DFT results

| Crystal | Symmetry | Method | Softest optical mode frequency at q = 0 (negative if unstable) [1/cm] |
|---|---|---|---|
| In2SeS | P-6m2 | PET-OMAD-S+D3(BJ) (machine-learned potential) | 26.09 |